Simulation summary

When a free-standing (011) film of 12 cation layers cut from antipolar orthorhombic (Pbca) ZrO2 (indexed on a 10.1 × 5.3 × 5.1 Å cell, bare) is calculated with one-shot HSE06 on r2SCAN+rVV10 orbitals and geometries (remark: not checked against measurements), the surface energy (mean of both faces) is 1.61 J/m2, the energy relative to the bulk monoclinic (P21/c) phase is 364.0 meV per cation and the energy of the crystal that it was cut from relative to the bulk monoclinic (P21/c) phase is 54.5 meV per cation.
We ran PBEsol on r2SCAN+rVV10 geometries on a Pbcn HfO2 (001) slab in vacuum (6 cation layers) (indexed on a 4.9 × 5.7 × 5.2 Å cell, bare) (remark: not checked against measurements) and found that its surface energy (mean of both faces) is 1.67 J/m2, its energy relative to the bulk monoclinic (P21/c) phase is 618.0 meV per cation, its energy of the crystal that it was cut from relative to the bulk monoclinic (P21/c) phase is 133.1 meV per cation and its magnitude of the difference between its faces' vacuum levels is 0.00 eV.
We ran r2SCAN+rVV10 on a free-standing (101) film of 8 cation layers cut from tetragonal (P42/nmc) Hf0.5Zr0.5O2 (indexed on a 3.6 × 3.6 × 5.2 Å cell, Hf and Zr in alternate planes, with 4 H2O taken up on each face per 45 Å² cell) (remark: this method missed its lab check) and found that its surface energy (mean of both faces, relative to the crystal and free H2O at 0 K) is -0.29 J/m2 and its energy change from the bare film (per H2O taken up, negative if favorable) is -1.264 eV.